At the r²SCAN level, Nb$_4$Si (No. 12) shows a ΔH$_f$ of -0.33 eV per atom.
At the r2SCAN+U level, ZrNi$_2$O$_5$ (No. 14) shows a ΔH$_f$ of -1.97 eV per atom.
At the PBE0 level, LiBO$_2$ (No. 33) shows a ΔH$_f$ of -2.49 eV per atom. When LiBO2 (P21/c) is measured, the formation enthalpy is -2.6745 eV/atom (298.15 K).
At the r²SCAN level, Fe$_3$GeH (No. 221) shows a ΔH$_f$ of 0.00 eV per atom.
According to r2SCAN+U, FeCmO$_3$ (No. 161) has a ΔH$_f$ of -2.69 eV per atom.
At the r2SCAN+U+rVV10 level, VCrF$_8$ (No. 1) shows a ΔH$_f$ of -2.88 eV per atom.
According to r2SCAN+rVV10, Fe$_2$TaAs$_3$ (No. 26) has a ΔH$_f$ of -0.28 eV per atom.
At the r²SCAN level, LaYCrO6 (P-1) shows a ΔH$_f$ of -3.02 eV per atom.